Calculated properties

Formula, Case, Theory, Remark, Result
pristine α-Al2O3(0001), "surface O atom (bonded to 3 Al, and to Nb of the adsorbate; 0.1 Å below the adsorbate-free surface's top heavy atom; O-Al 1.82 to 1.99 Å, O-adsorbate Nb 2.17 Å) beside reacted NbCl5 (split into Cl4Nb (on Al and O) and Cl (on Al)), areal coverage of 0.73 per square nanometer", r²SCAN ΔSCF on r²SCAN+rVV10 geometries, "its lab check passed, but had no case like this; other products may be lower", O 1s XPS peak position on a binding-energy scale zeroed at the adsorbate-free surface's vacuum level and calibrated with one measured line 536.40 eV; binding energy offset of the oxygen 1s photoemission peak from the substrate's own peak 1.07 eV; initial-state term of ΔE_B(O 1s) relative to the substrate line 1.47 eV; final-state term of ΔE_B(O 1s) relative to the substrate peak -0.40 eV
clean Mo(110), "MoO2Br2 adsorbed on a full inhibitor layer of acetic acid (bound by AcOH → C2H3O* + O* + ½ H2; 3.9 per nm²), lateral cell area: 1.54 nm²", optB88-vdW//r²SCAN+rVV10, not checked against measurements, ΔE_ads for the molecularly adsorbed state (negative = stable) -1.91 eV
HfO2 (amorphous), "one Kr atom, at the bottleneck of one cell, in a ring of 6 Hf and 6 O atoms, centered 0.51 Å from the nearest atom of the unperturbed glass, shortest contact Kr–Hf 2.55 Å", r²SCAN on r²SCAN+rVV10 geometries, "not checked against measurements; a learned potential made the glass; bonds of the glass change; one of the path's saddles is unconfirmed, so the barrier may be too low; a lower path may be missing", "activation energy for permeation, from the gas phase to the top of the easiest path through the glass 6.86 eV; diffusion barrier (highest point on the lowest-barrier path through the glass, relative to the lowest-energy site) 3.88 eV"
a-InGaZnO4 obtained at a quenching rate of 270 K ps⁻¹, "O atom (bonded to 2 Ga and 1 Zn; 3.44 Å from the defect) at an O vacancy holding two H (charge 0; as two H on metals; the missing O was bonded to 2 In, 1 Ga and 1 Zn; nearest metals Ga at 1.8 Å, In at 2.2 Å, In at 2.3 Å, Zn at 2.3 Å and In at 3.6 Å)", HSE06 on r²SCAN geometries, such values missed their lab check; a learned potential made the glass, C_Q(¹⁷O) 5.56 MHz